First-principles data

Task: estimate the DFT (PBEsol) result for the band of the bend of CH bonded to C and Si (the 3rd highest in wavenumber of 3 such; one mode per cell) at the reacting site after the step C2H2(g) → C2H2* (at the two atoms of one dimer (bare Si and bare Si)) on otherwise H-covered Si(001)-2×1 (2.4 nm² cell) (remark: the product may have lower forms).
Answer: harmonic frequency ω 676 cm⁻¹

Q: What does r2SCAN+rVV10 give for the band of the torsion of OH bonded to Si (one mode per cell) at the reacting site before the step O-H* + SiH3(NiPr2) → O-SiH3* + HNiPr2 on amorphous SiO2 with 4.1 OH/nm² (1.5 nm² surface cell) (remark: such values missed their lab check in r2SCAN+rVV10; one small patch, and a learned potential made the glass; less sure, as it couples to atoms that were held)?
A: The harmonic frequency ω is 530 cm⁻¹ and the harmonic band position after H → D exchange is 388 cm⁻¹.